Computed values

When Li2CdGeCl6 [R3] is calculated with r2SCAN shifted to the HSE06 gap, the onset of direct absorption at 1 per μm is 4.35 eV, the calculated onset above band gap is 0.25 eV, the onset of direct absorption at 10 per μm is 4.37 eV, the direct absorption at 589 nm is 0.00 per μm and the efficiency of an ideal solar cell 0.5 μm thick by direct absorption is 0.0 %.